## non-crystalline Al$_{2}$SiO$_{5}$, one Ar atom, at the minimum-energy site of one simulation cell, centre 2.91 Å from the closest atom of the guest-free glass, closest contact Ar···O = 3.00 Å
r²SCAN on r²SCAN+rVV10 geometries results
remark: not checked against measurements; a learned potential made the glass; bonds of the glass change
solution energy (relative to the free gas, negative if bound): 0.02 eV

## wurtzite GaN (P63mc), interstitial W, charge +3, spin 1/2, about Cs symmetry
hybrid DFT (HSE06) results
total spin population on the Ga atoms: 0.03 electrons
total spin population on the N atoms: 0.12 electrons
total spin population on the W atoms: 0.85 electrons